Calculated properties

ωB97M-V//r2SCAN+rVV10 gives the ligand transfer F* + HCOOH → HCOO* + HF, which hands HCOO to a top La atom (originally bonded to 9 F) on LaF3(0001) (lateral cell area of 1.33 nm²) (remark: not checked against measurements) an adsorption energy before reaction (negative if bound) of -0.98 eV, a ΔE_r from isolated reactants to desorbed products of -0.06 eV, a ΔE_rxn (separated reactants → adsorbed products, before desorption) of -0.95 eV and an E_des of the gaseous product of 0.88 eV.